An In atom (with a share of the trapped electrons; neighbours O at 2.07, 2.10 and 2.36 Å; nearest metal In at 2.93 Å; 1.79 Å from the defect) at an O vacancy holding one H (charge -1; as H on metal; the missing O was bonded to 2 In and 1 Zn; nearest metals In at 1.8 Å, In at 1.8 Å, Zn at 2.0 Å, Ga at 3.0 Å and Ga at 3.4 Å) in amorphous InGaZnO$_4$ generated with a cooling rate of 3 K/ps was studied in HSE06 on r2SCAN geometries (remark: such values missed their lab check, which had only other elements; a learned potential made the glass; metals trap two of the electrons, and in HSE06 such forms are almost never as stable as charge +1), where its C_Q(¹¹⁵In) equals 408 MHz and its electric field gradient asymmetry parameter equals 0.73.